Computed values

compound; space group; case; functional; remark; result; lab value
W2B; I4/mcm; -; SevenNet-l3i5 (machine-learned potential); -; formation enthalpy -0.30 eV per atom; formation enthalpy -87 kJ/mol (single crystal)
HfTiGe2Si2; F222; substitutional zirconium on the titanium site (Zr_Ti), substitution level 1/6; rev-vdW-DF2; -; mean density of states in a window of roughly ±0.4 eV centred on EF 0.357 states/eV per atom; -
Li2Pd7Pt5Cd2; I-42m; -; PET-OMat-S (machine-learned potential); -; formation enthalpy -0.28 eV per atom; -
Zr2SnPtSe8; -; nanosheet; DFT (LDA); -; formation enthalpy -0.71 eV per atom; -
cadmium bromide (CdBr2); -; substitutional indium on the cadmium site (In_Cd) in a sheet, substitution level 1/12; DFT-r2SCAN; -; IP 5.33 eV; -
MgHfRe2Fe2; Pm; -; DFT-PBEsol; -; "lattice parameter along the a axis 4.984 Å; b 8.213 Å; lattice parameter c 4.985 Å"; -
SnSi4C5; Cm; substitutional boron on the carbon site (B_C) (site 5 of 5), substitution level 1/15; DFT-r2SCAN; doubtful: it includes the strain energy of another functional's geometry; substitution energy 1.95 eV; -
CsCl-type YCu; -; substitutional cadmium on the copper site (Cd_Cu), substitution level 1/16; DFT-PBEsol; -; mean density of states in a window of roughly ±0.4 eV centred on EF 0.716 states/eV per atom; -
α-Al2O3; R-3c; (0001) surface, 4.4 Å film; PBEsol+D3(BJ); -; electron affinity 2.23 eV; Al2O3 (amorphous): electron affinity 3 eV
platinum diselenide (PtSe2); -; neutral vacant selenium site (Vac_Se) in a sheet, in the platinum-rich limit, using a cell of 36 atoms; PET-MAD-S 1.6 (machine-learned potential); -; defect formation enthalpy ΔHf 1.81 eV; -
3R-NbS2; R3m; sheet, 1 layer; optB88-vdW; -; formation enthalpy -1.20 eV per atom; -
HfTa2NbN4; P-6m2; substitutional tungsten on the hafnium site (W_Hf), substitution level 1/4; AM05; -; mean density of states in a window of roughly ±0.4 eV centred on EF 0.244 states/eV per atom; -